HfN (P6$_{3}$/mmc) | r2SCAN | ΔH$_{f}$: -1.77 eV atom⁻¹; vs observed: HfN (Fm-3m): formation enthalpy = -374 kJ/mol (298 K)